Within r2SCAN+rVV10 on rev-vdW-DF2 geometries, an ordered monolayer of the phosphonic acid C11H26NO3P (R-PO(OH)2 → RPO3H* + H*, R = 11-aminoundecyl, H* on a surface anion) on unfunctionalized GaN(10-10) (remark: not checked against measurements; a small difference, which magnifies errors; at one density or more, protons moved, so the layer isn't quite the equation's product) is found to have a reaction energy per additional molecule as coverage goes from 2.43 to 3.04 nm⁻² (negative if favourable) of -6.9 eV and a reaction energy per additional molecule as coverage goes from 3.04 to 4.06 nm⁻² (negative if favourable) of -2.9 eV.